DFT results

Crystal	Symmetry	Theory	Result
K2OsTaO6	Imma	r2SCAN+rVV10	theoretical least direct gap 1.20 eV
Br6K3Lu	R3, no. 146	HSE06	theoretical least direct gap 5.80 eV
KCu4Br5	I-4	HSE06	theoretical least direct gap 2.49 eV; density 4.27 g/cm³
O8P2SiSr	C2/m, no. 12	HSE06	theoretical least direct gap 7.63 eV